- ordered BiSbS₀.₅Se₀.₅Te₂ in #8, uniaxial [001] strain of +2%: rVV10 energy relative to the unstrained cell 1.906 meV/atom, uniaxial stress, positive in tension 0.951 GPa
- Tl2BaSn2Te4 in C2/m, -1.5% uniaxial strain along [010]: PBEsol energy relative to the unstrained cell 0.960 meV/atom, uniaxial stress, positive in tension -0.602 GPa
- Cr1 Ir3 Mn3 V1 in #187, uniaxial [112̄0] strain of +2%: SevenNet-l3i5 (machine-learned potential) energy relative to the unstrained cell 1.557 meV/atom, uniaxial stress, positive in tension 1.747 GPa
- In3GaP3As in Amm2, +3% biaxial strain in the (001) plane: SevenNet-0 (machine-learned potential) energy relative to the unstrained cell 11.72 meV/atom, mean in-plane stress, positive in tension 2.356 GPa